DFT results

monoclinic Na2SmSbS4 [#10]
functional: r2SCAN
m_h at 8° to [100]: 0.24 mₑ
hole effective mass at 8° from the normal to the ab plane: 1.3 mₑ
b-axis hole mass m_h,b: 1.6 mₑ

cubic MgRhAgIn [#216]
functional: r2SCAN
remark: metallic, and in good metals electrons carry most of the heat
Pugh's ductility index (B/G): 3.43
longitudinal wave speed c_L: 4.33 km s⁻¹
shear wave velocity: 1.99 km s⁻¹
Debye sound velocity v_D: 2.24 km s⁻¹
Θ_D: 259 K
κ_ph,min: 0.70 W/m-K

rhombohedral YZnPO [#166]
functional: r2SCAN
in-plane (ab) hole effective mass: 0.34 mₑ
hole effective mass along c: 5.2 mₑ

tetragonal Ti4Mn3Al [#123]
functional: r2SCAN
interband contribution to ε_2 at 3 eV: 24
interband contribution to ε_2 at 5 eV: 8.3